Computed values

According to optB88-vdW, FeCoPtAu5 in Pmm2 (remark: doubtful: it includes the strain energy of another functional's geometry) has a formation energy from the elements of 0.15 eV atom⁻¹. According to DFT-HSE06, SrYAuSe3 in Cmcm (remark: doubtful: it includes the strain energy of another functional's geometry) has a formation energy from the elements of -1.66 eV atom⁻¹. At the DFT-HSE06 level, CsRbK2Ca4P4 in I4mm shows a formation energy from the elements of -0.85 eV atom⁻¹. According to rev-vdW-DF2, Mg2SO4 in P2/c has a formation energy from the elements of -1.67 eV atom⁻¹.